Simulation summary

Task: estimate the HSE06 result for rhombohedral Al1 As1 Se1 Zn1 (R3m, rhombohedral) (biaxial ε<sub>∥</sub> = -1.5%, (0001) plane).
Answer: computed energy band gap 2.47 eV

Q: What does r²SCAN give for cubic Al1 Cu2 Si1 (Fm-3m, cubic)?
A: The computed energy band gap is 0.00 eV.

Q: What does HSE06 give for trigonal Al1 Cu1 Se2 (P3m1, trigonal)?
A: The computed energy band gap is 0.16 eV.
In experiments on Al1 Cu1 Se2 (chalcopyrite, I-42d), the band gap is 2.67 eV (298 K).

Q: What does HSE06 give for rhombohedral ordered Hg<sub>0.75</sub>Zn<sub>0.25</sub>Te (R3m, rhombohedral)?
A: The computed energy band gap is 0.29 eV.

Task: estimate the HSE06+D3(BJ) result for trigonal ordered In<sub>0.5</sub>Ga<sub>0.5</sub>S<sub>0.5</sub>Se<sub>0.5</sub> (P3m1, trigonal) (biaxial ε<sub>∥</sub> = -0.75%, (0001) plane).
Answer: computed energy band gap 1.57 eV

Q: What does AM05 give for triclinic Ag2 Br2 Hg1 I2 (P1, triclinic) (ε<sub>biax</sub> = +1.5% in the (010) plane, all other strains zero)?
A: The computed energy band gap is 1.43 eV.

Q: What does GGA-PBEsol give for trigonal Cd1 O3 Zn2 (P31m, trigonal)?
A: The computed energy band gap is 0.15 eV.

Q: What does HSE06 give for tetragonal N1 Sn2 Y4 (I4/mmm, tetragonal)?
A: The computed energy band gap is 0.00 eV.

Q: What does GGA-PBEsol give for CsRb2NbSe3Te (Cm) (+3% uniaxial strain along [010])?
A: The computed energy band gap is 1.81 eV.

Q: What does LDA give for SrAgSCl (P4/nmm) (-2.4% uniaxial strain along [001])?
A: The computed energy band gap is 1.06 eV.

Task: estimate the optPBE-vdW result for orthorhombic Ag2 Al1 F5 (Immm, orthorhombic).
Answer: computed energy band gap 1.58 eV

Q: What does TASK give for tetragonal ordered CaS<sub>0.5</sub>Se<sub>0.5</sub> (P4/mmm, tetragonal) (biaxial ε<sub>∥</sub> = +1.5%, (001) plane)?
A: The computed energy band gap is 3.68 eV.

Task: estimate the HSE06 result for cubic N2 Pt1 (Pa-3, cubic).
Answer: computed energy band gap 2.67 eV

Q: What does GGA-PBEsol give for Cu4Zn2Si2SeS7 (Pm)?
A: The computed energy band gap is 1.18 eV.

Task: estimate the HSEsol result for Ba2Mg3Ga (R-3m).
Answer: computed energy band gap 0.00 eV

Task: estimate the GGA-PBEsol result for monoclinic Cu2 Ge1 S3 Te1 Zn1 (Cm, monoclinic) (remark: doubtful: the gap is so narrow that the bands may be crossed or inverted).
Answer: computed energy band gap 0.08 eV

Q: What does GLLB-SC give for tetragonal Ag1 Cd1 Ge1 Na1 Se4 (I-4, tetragonal) (+0.5% [100] uniaxial strain)?
A: The computed energy band gap is 1.94 eV.

Task: estimate the GGA-PBEsol result for orthorhombic ordered Mg<sub>0.25</sub>Zn<sub>0.75</sub>S<sub>0.75</sub>Te<sub>0.25</sub> (Pmn2<sub>1</sub>, orthorhombic).
Answer: computed energy band gap 2.09 eV

Q: What does HSE06 give for tetragonal Ga1 Y5 (P4/mmm, tetragonal)?
A: The computed energy band gap is 0.00 eV.

Task: estimate the AK13 result for tetragonal C1 O2 (P4<sub>2</sub>/mnm, tetragonal).
Answer: computed energy band gap 8.42 eV

Q: What does HSE06 give for NbTi2MoB4 (Amm2)?
A: The computed energy band gap is 0.00 eV.

Task: estimate the RS-DDH result for CaRhO6Br (P312).
Answer: computed energy band gap 1.72 eV

Q: What does HSE06 give for ScIn2SbTe6 (Pm)?
A: The computed energy band gap is 0.99 eV.

Q: What does PBEsol0 give for triclinic Ag1 Cu1 Ga2 S2 Se2 (P1, triclinic)?
A: The computed energy band gap is 2.24 eV.